DFT results

[RPBE//rev-vdW-DF2] HCHO adsorbed on Rh(111) precovered with 1.9 (Cp) per nm², 1.57 nm² cell (remark: the same calculation in rev-vdW-DF2 missed its lab check on clean surfaces; the clean surface's cell may differ in width): ΔΔE_ads vs. clean surface (positive = weaker binding) = 0.08 eV
[RPBE//rev-vdW-DF2] COOH/Ru(0001) (methylcyclopentadienyl precoverage 1.9 nm⁻²), 1.59 nm² cell (remark: the same calculation in rev-vdW-DF2 missed its lab check on clean surfaces; the clean surface's cell may differ in width): ΔΔE_ads vs. clean surface (positive = weaker binding) = 0.05 eV